compound & symmetry & theory & result \\
\hline
K$_2$ZnZrSeS$_3$ & #1 & r2SCAN & volume 29.4 Å³/atom \\
MnGaGe & P4/nmm & r2SCAN & density 6.75 g/cm³; energy above competing phases 41 meV/atom; cohesive energy 3.43 eV/atom; states at Fermi level 0.43 per eV per atom \\
Zr3AlGe2Si3 & Fdd2 & r2SCAN & volume 17.5 Å³/atom \\
BaSr$_2$Nb$_6$F$_{20}$ & #9 & r2SCAN & formation energy -3.33 eV/atom \\